Calculated properties

Mg3S2Se (P31m) | DFT (PBEsol) | electron band mass 0.23 m₀
monoclinic ZnN2H4Se (P21, monoclinic), on the lattice of ZnN2H4Te | DFT (PBEsol) | electron band mass 0.38 m₀
SnSi5C6 (P3m1), -3% uniaxial strain along [1-100], other dimensions held | GFN1-xTB (tight binding) | electron band mass 0.71 m₀
monoclinic Y6ZnSiN8 (Pm, monoclinic) | DFT (PBEsol) | electron band mass 0.38 m₀
rhombohedral chromium(III) bromide (R-3, rhombohedral), -1.5% biaxial strain in the (0001) plane, other dimensions held | rev-vdW-DF2 | electron band mass 1.57 m₀
rhombohedral AlInO3 (R32, rhombohedral), +0.5% biaxial strain in the (0001) plane | DFT (PBEsol) | electron band mass 0.26 m₀
rhombohedral InYN2 (R-3m, rhombohedral) | LDA (VWN) | electron band mass 0.19 m₀
zinc-blende ZnS (F-43m), +2.4% biaxial strain in the (001) plane, other dimensions held | DFT-LDA | electron band mass 0.16 m₀ [measured: unstrained ZnS (zincblende, F-43m): electron mass = 0.34 m_e (average mass at zone centre)]
orthorhombic Ti2ZrHfO8 (Cmm2, orthorhombic) | DFT (PBEsol) (remark: doubtful: the result may have an error that comes from the set-up or the analysis) | electron band mass 1.98 m₀
monoclinic GeSiS2Se2 (C2, monoclinic), +1% uniaxial strain along [001], other dimensions held | DFT (PBEsol) | electron band mass 0.56 m₀
Ge3Si3N8 (R3), +4.5% shear strain between [0001] and [11-20] | RPBE | electron band mass 0.36 m₀
tetragonal ZrPbO2Br2 (P4mm, tetragonal) | DFT-LDA | electron band mass 1.12 m₀
tin(II) sulfide, 2D slab, on the lattice of SnSe | optB86b-vdW | electron band mass 0.24 m₀
Cs2AgSbBr6 double perovskite (Fm-3m) | r2SCAN meta-GGA | electron band mass 0.28 m₀
monoclinic Al7GaAs4Sb4 (Cm, monoclinic), +3% biaxial strain in the (100) plane, other dimensions held | optB88-vdW | electron band mass 0.08 m₀
monoclinic Ga8Te2Se3S3 (Cm, monoclinic) | DFT-LDA | electron band mass 0.14 m₀
Cd5SSe4 (R3m), +2% biaxial strain in the (001) plane | rSCAN | electron band mass 0.10 m₀
CdZn5S6 (P3m1), +2% biaxial strain in the (0001) plane | PBEsol+D3 | electron band mass 0.15 m₀
cubic rubidium manganese trifluoride, +2% biaxial strain in the (001) plane, other dimensions held | DFT (PBEsol) | electron band mass 0.47 m₀
V2MoO8, sheet, +1% uniaxial strain along a shortest lattice vector, other dimensions held | DFT (PBE) | electron band mass 0.92 m₀
HfSiO4 (Cmmm), at 6 GPa | GLLB-SC | electron band mass 0.62 m₀
YGaAlN3 (Cm) | mBJ | electron band mass 0.80 m₀
monoclinic ordered W0.25Mo0.75O3 (Pm, monoclinic), +1% biaxial strain in the (001) plane | rVV10 | electron band mass 1.10 m₀
rhombohedral In2Sc2YN5 (R3m, rhombohedral), -1.5% biaxial strain in the (0001) plane | WC | electron band mass 0.52 m₀